Formula  Case  Method  Remark  Result
the aqueous cleavage of the Si-O bond of SiF3-OGe(OH)3 (a cluster model of SiGe's oxide) by acid hydrolysis with H3O⁺  3 further explicit waters, etchant at 1 mol/L, associative path  r²SCAN-D4/SMD//B3LYP-D4  this method missed its lab check; probably too high, as the hydronium must stay beside the bond  Gibbs energy barrier at 25 °C (largest rise from the reactants or any minimum reached first) 54.4 kJ/mol; log10 of the Eyring rate per bond in s⁻¹ (25 °C, 1 mol/L of etchant) 3.3
aqueous cleavage of the Si-O bond of Si(OH)3-OSO2OH (a cluster model of SiO2 in sulfuric acid) by H3PO4  3 extra explicit H2O, [etchant] = 1 M, associative alternative to the lowest pathway found  ωB97M-V/SMD//B3LYP-D4  this method missed its lab check  Gibbs energy barrier at 25 °C (largest rise from the reactants or any minimum reached first) 38.2 kJ/mol
the aqueous cleavage of the Si-O bond of Si(CH3)3-OSiH3 (a cluster model of a low-k organosilicate) by water (helped by acetic acid)  3 further explicit waters, etchant at 1 mol/L, direct path with no adduct  LC-ωPBE-D3(BJ)/SMD//B3LYP-D4  this method missed its lab check  Gibbs energy barrier at 25 °C (largest rise from the reactants or any minimum reached first) 101.7 kJ/mol; log10 of the Eyring rate per bond in s⁻¹ (25 °C, 1 mol/L of etchant) -5.0
the aqueous cleavage of the Si-O bond of Si(OSiH3)F2-OSiH3 (a cluster model of SiO2) by water (helped by H3PO4)  3 further explicit waters, etchant at 1 mol/L, associative path  PBE0-D3(BJ)/SMD//B3LYP-D4  this method missed its lab check  Gibbs energy barrier at 25 °C (largest rise from the reactants or any minimum reached first) 55.8 kJ/mol; log10 of the Eyring rate per bond in s⁻¹ (25 °C, 1 mol/L of etchant) 3.0
the aqueous cleavage of the Si-O bond of Si(CH3)3-OSiH3 (a cluster model of a low-k organosilicate) by H2PO4⁻  3 further explicit waters, etchant at 1 mol/L, direct path with no adduct  ωB97M-V/C-PCM//B3LYP-D4  this method missed its lab check  Gibbs energy barrier at 25 °C (largest rise from the reactants or any minimum reached first) 117.5 kJ/mol; log10 of the Eyring rate per bond in s⁻¹ (25 °C, 1 mol/L of etchant) -7.8
low-k OSG hydrolysis in water with H<sub>2</sub>SO<sub>4</sub> assisting (cluster Si(CH<sub>3</sub>)(OH)<sub>2</sub>-OSiH<sub>3</sub>, Si-O bond broken)  associative reaction path, 1 M etchant as a preformed complex, 3 added explicit waters  LC-ωPBE-D3(BJ)/SMD//B3LYP-D4  this method missed its lab check  Gibbs energy barrier at 25 °C (largest rise from the reactants or any minimum reached first) 79.4 kJ/mol; log10 of the Eyring rate per bond in s⁻¹ (25 °C, 1 mol/L of preassociated etchant) -1.1
Si-Si cleavage by F⁻(aq) in SiGe modeled as the SiH<sub>2</sub>(OH)-Si(GeH<sub>3</sub>)<sub>3</sub> cluster  3 additional explicit water molecules, 1 M etchant, associative mechanism  ωB97M-V/SMD//B3LYP-D4  this method missed its lab check  Gibbs energy barrier at 25 °C (largest rise from the reactants or any minimum reached first) 38.6 kJ/mol; log10 of the Eyring rate per bond in s⁻¹ (25 °C, 1 mol/L of etchant) 6.0; log10 of the second-order Eyring rate constant per bond in L mol⁻¹ s⁻¹ (25 °C, dilute limit) 6.0
aqueous cleavage of the Hf-O bond of Hf(OH)3-OAl(OH)2(H2O) (a cluster model of doped or mixed HfO2) by HF2⁻  pathway other than the lowest located, new ligand first coordinates at the metal center, 3 additional waters treated explicitly, 1 molar etchant  ωB97M-V/SMD//B3LYP-D4  this method missed its lab check; the metal has fewer neighbors than in many solids, so may react far more easily than its film; the metal may hold too few waters; ωB97M-V's barriers on metals are below measured ones; forms with a further bridge, which can be much lower, were left out  Gibbs energy barrier at 25 °C (largest rise from the reactants or any minimum reached first) 68.1 kJ/mol
the aqueous cleavage of the Si-O bond of Si(CH2Cl)(OH)2-OSiH3 (a cluster model of a low-k film or a silane's monolayer) by water (helped by H3PO4)  3 further explicit waters, etchant at 1 mol/L, an alternative to the lowest path found, associative path  LC-ωPBE-D3(BJ)/SMD//B3LYP-D4  this method missed its lab check  Gibbs energy barrier at 25 °C (largest rise from the reactants or any minimum reached first) 95.5 kJ/mol
the aqueous cleavage of the Si-H bond of Si(GeH3)(OH)2-H (a cluster model of SiGe) by F⁻  3 further explicit waters, etchant at 1 mol/L, associative path  ωB97M-V/SMD//B3LYP-D4  this method missed its lab check  Gibbs energy barrier at 25 °C (largest rise from the reactants or any minimum reached first) 69.1 kJ/mol; log10 of the Eyring rate per bond in s⁻¹ (25 °C, 1 mol/L of etchant) 0.7; log10 of the second-order Eyring rate constant per bond in L mol⁻¹ s⁻¹ (25 °C, dilute limit) 0.7
In–O bond cleavage in In(OH)<sub>2</sub>(H<sub>2</sub>O)-OIn(OH)<sub>2</sub>(H<sub>2</sub>O) (In<sub>2</sub>O<sub>3</sub> cluster model) by HO<sub>2</sub>⁻ in aqueous solution with the anion's O–O bond left intact  3 extra explicit H2O, [etchant] = 1 M, incoming ligand coordinates to the metal first  PBE0-D3(BJ)/SMD//B3LYP-D4  this method missed its lab check; the metal has fewer neighbors than in many solids, so may react far more easily than its film; the metal may hold too few waters; ωB97M-V's barriers on metals are below measured ones; forms with a further bridge, which can be much lower, were left out  Gibbs energy barrier at 25 °C (largest rise from the reactants or any minimum reached first) 37.2 kJ/mol; log10 of the Eyring rate per bond in s⁻¹ (25 °C, 1 mol/L of etchant) 6.3
aqueous cleavage of the Si-O bond of Si(CH3)(OH)2-OSiH3 (a cluster model of a low-k organosilicate) by water (helped by F⁻)  3 additional explicit water molecules, 1 M etchant, associative mechanism  ωB97M-V/SMD//B3LYP-D4  this method missed its lab check; a lower path may exist  Gibbs energy barrier at 25 °C (largest rise from the reactants or any minimum reached first) 101.7 kJ/mol; log10 of the Eyring rate per bond in s⁻¹ (25 °C, 1 mol/L of etchant) -5.0; log10 of the second-order Eyring rate constant per bond in L mol⁻¹ s⁻¹ (25 °C, dilute limit) -5.0
F⁻-induced scission of the Ti–O bond of Ti(OH)<sub>3</sub>-OSi(OH)<sub>3</sub> (a model cluster for Ti silicate) in water  3 extra explicit H2O, [etchant] = 1 M, incoming ligand coordinates to the metal first  ωB97M-V/C-PCM//B3LYP-D4  this method missed its lab check; the metal has fewer neighbors than in many solids, so may react far more easily than its film; the metal may hold too few waters; ωB97M-V's barriers on metals are below measured ones; forms with a further bridge, which can be much lower, were left out  Gibbs energy barrier at 25 °C (largest rise from the reactants or any minimum reached first) 44.2 kJ/mol; log10 of the Eyring rate per bond in s⁻¹ (25 °C, 1 mol/L of etchant) 5.0
the aqueous cleavage of the Si-N bond of Si(NH2)3-NH2 (a cluster model of silicon nitride) by HF with H3PO4  3 further explicit waters, etchant at 1 mol/L, its parts already together, associative path  ωB97M-V/SMD//B3LYP-D4  this method missed its lab check; ωB97M-V's Si-N barriers are far below those from measured etch rates  Gibbs energy barrier at 25 °C (largest rise from the reactants or any minimum reached first, even off the path) 108.0 kJ/mol; log10 of the Eyring rate per bond in s⁻¹ (25 °C, 1 mol/L of preassociated etchant) -6.1
hydrolytic Si–O bond scission by H<sub>3</sub>O⁺ in aqueous acid for silicon oxynitride modeled as the Si(NH<sub>2</sub>)(OH)<sub>2</sub>-OSiH<sub>3</sub> cluster  3 extra explicit H2O, [etchant] = 1 M, associative alternative to the lowest pathway found  LC-ωPBE-D3(BJ)/SMD//B3LYP-D4  this method missed its lab check  Gibbs energy barrier at 25 °C (largest rise from the reactants or any minimum reached first) 38.4 kJ/mol
aqueous oxidation of the Si-C bond of Si(OSiH3)3-CH3 (a cluster model of a low-k organosilicate) by HO2⁻  stepwise oxidative pathway, 1 M etchant, 3 added explicit waters  ωB97M-V/SMD//B3LYP-D4  this method missed its lab check; probably too high, as this functional overestimates saddles with a long O-O bond  Gibbs energy barrier at 25 °C (largest rise from the reactants or any minimum reached first) 120.8 kJ/mol; log10 of the Eyring rate per bond in s⁻¹ (25 °C, 1 mol/L of etchant) -8.4; log10 of the second-order Eyring rate constant per bond in L mol⁻¹ s⁻¹ (25 °C, dilute limit) -8.4
the aqueous cleavage of the Si-O bond of Si(NH2)3-OSiH3 (a cluster model of silicon oxynitride) by HF2⁻  3 further explicit waters, etchant at 1 mol/L, associative path  ωB97M-V/SMD//B3LYP-D4  this method missed its lab check; probably overstates the barrier, as another protonated group would leave first  Gibbs energy barrier at 25 °C (largest rise from the reactants or any minimum reached first) 82.9 kJ/mol; log10 of the Eyring rate per bond in s⁻¹ (25 °C, 1 mol/L of etchant) -1.7; log10 of the second-order Eyring rate constant per bond in L mol⁻¹ s⁻¹ (25 °C, dilute limit) 4.1
aqueous etch step in which acetic acid breaks the Mo-O bond of the MoO<sub>3</sub> model cluster MoO<sub>2</sub>(OH)-OMoO<sub>2</sub>OH  pathway other than the lowest located, new ligand first coordinates at the metal center, 3 additional waters treated explicitly, 1 molar etchant  r²SCAN-D4/SMD//B3LYP-D4  this method missed its lab check; the metal has fewer neighbors than in many solids, so may react far more easily than its film; the metal may hold too few waters; ωB97M-V's barriers on metals are below measured ones; forms with a further bridge, which can be much lower, were left out  Gibbs energy barrier at 25 °C (largest rise from the reactants or any minimum reached first) 49.1 kJ/mol
aqueous cleavage of the As-O bond of As(OH)2-OAs(OH)2 (a cluster model of the native oxide of a III-V compound of As) by HF  with 3 extra explicit solvent waters and 1 molar etchant, a second alternative (associative) to the lowest-lying pathway found  ωB97M-V/C-PCM//B3LYP-D4  this method missed its lab check  Gibbs energy barrier at 25 °C (largest rise from the reactants or any minimum reached first) 80.3 kJ/mol
aqueous cleavage of the Si-Si bond of SiF-Si at a corner of a ten-atom cage cut from silicon and capped with H, as on a (111) face (a cluster model of silicon) by water  in pure water, 3 extra waters treated explicitly, associative pathway other than the most favorable one found  r²SCAN-D4/SMD//B3LYP-D4  this method missed its lab check; rough, as a constrained structure stands in for a saddle  Gibbs energy barrier at 25 °C (largest rise from the reactants or any minimum reached first) 107.4 kJ/mol
reaction of Sc(OH)F(H<sub>2</sub>O)–OSc(OH)<sub>2</sub>(H<sub>2</sub>O) (model compound for Sc<sub>2</sub>O<sub>3</sub>) with HF and the H<sub>3</sub>O⁺ ion that cleaves the Sc–O linkage in water  3 extra explicit H2O, [preassociated etchant] = 1 M, via initial coordination of the entering group to the metal  ωB97M-V/C-PCM//B3LYP-D4  this method missed its lab check; the metal has fewer neighbors than in many solids, so may react far more easily than its film; the metal may hold too few waters; ωB97M-V's barriers on metals are below measured ones; forms with a further bridge, which can be much lower, were left out  Gibbs energy barrier at 25 °C (largest rise from the reactants or any minimum reached first) 58.1 kJ/mol; log10 of the Eyring rate per bond in s⁻¹ (25 °C, 1 mol/L of preassociated etchant) 2.6
cleavage of the Si–O bond in SiH<sub>3</sub>-OH by aqueous HF<sub>2</sub>⁻  3 additional explicit water molecules, 1 M etchant, associative mechanism  DLPNO-CCSD(T)/CBS//B3LYP-D4 plus ωB97M-V/SMD solvation  this method missed its lab check  Gibbs energy barrier at 25 °C (largest rise from the reactants or any minimum reached first) 66.9 kJ/mol; log10 of the Eyring rate per bond in s⁻¹ (25 °C, 1 mol/L of etchant) 1.1
Si-N bond scission by aqueous HF in Si(NHSiH<sub>3</sub>)<sub>2</sub>(NH<sub>2</sub>)-NH<sub>2</sub> (a model cluster for Si3N4)  3 extra explicit H2O, [etchant] = 1 M, associative alternative to the lowest pathway found  r²SCAN-D4/SMD//B3LYP-D4  this method missed its lab check; ωB97M-V's Si-N barriers are far below those from measured etch rates  Gibbs energy barrier at 25 °C (largest rise from the reactants or any minimum reached first) 24.4 kJ/mol
Si–O bond cleavage in Si(OSiH<sub>3</sub>)F<sub>2</sub>-OSiH<sub>3</sub> (SiO<sub>2</sub> cluster model) by OH⁻ and N(CH<sub>3</sub>)<sub>4</sub>⁺ in aqueous solution  1 M pre-complexed etchant, +3 explicit H2O, associative route, alternative to the lowest route found  ωB97M-V/SMD//B3LYP-D4  this method missed its lab check  Gibbs energy barrier at 25 °C (largest rise from the reactants or any minimum reached first) 65.6 kJ/mol